DFT results

* orthorhombic Ni$_{4}$SnY in Cmmm, No. 65: MS1 formation enthalpy -0.40 eV per atom
* WC-type NNb, +4.5% shear strain between [11-20] and [1-100]: DFT (PBEsol) lowest zone-centre optic mode frequency (negative when imaginary) 520.5 cm^-1
* body-centered cubic Au: SCAN near-Fermi-level density of states (DOS, window half-width ≈ 0.4 eV) 0.268 states/eV per atom
* trigonal CGe$_{4}$Sn$_{3}$ in P3m1, No. 156, -1% uniaxial strain along [0001]: HSE06 hybrid DFT near-Fermi-level density of states (DOS, window half-width ≈ 0.2 eV) 0.082 states/eV per atom, energy difference ΔE with respect to the unstrained lattice 1.136 meV atom⁻¹, axial stress under uniaxial loading (tensile positive) -1.551 GPa
* CsKRb2Na4Te4 in I4mm: r2SCAN+D4 formation enthalpy -1.20 eV per atom
* CuPd5As in P4/mmm: r2SCAN meta-GGA electrical resistivity at 300 K 8.6 μΩ-cm
* SrGeS2 in R-3m: PET-OMat-S (machine-learned potential) (remark: without LO-TO splitting) highest Γ-point phonon frequency 238 cm^-1
* trigonal CdPbSe$_{3}$Sn in P3m1, No. 156, on the lattice of PbCdSnS3: WC near-Fermi-level density of states (DOS, window half-width ≈ 0.2 eV) 0.029 states/eV per atom
* monoclinic GeHfO$_{8}$Zr$_{2}$ in C2/m, No. 12: HSE06 hybrid DFT computed minimum direct band gap 3.866 eV
* monoclinic S$_{4}$WZr in P2/m, No. 10: DFT-LDA computed band gap 0.00 eV
* tetragonal HgNi$_{2}$Pt$_{8}$Zn in I4/mmm, No. 139: optB88-vdW (remark: doubtful: it includes the strain energy of another functional's geometry) ΔH$_{mix}$ relative to Pt$_{4}$NiZn (P4/mmm) and Pt$_{4}$NiHg (P4/mmm) 14.55 meV atom⁻¹
* tetragonal HfPdSc$_{2}$ in P4/mmm, No. 123, on the lattice of Sc2HfCu: DFT (PBEsol) electrical resistivity at 300 K 37.7 μΩ-cm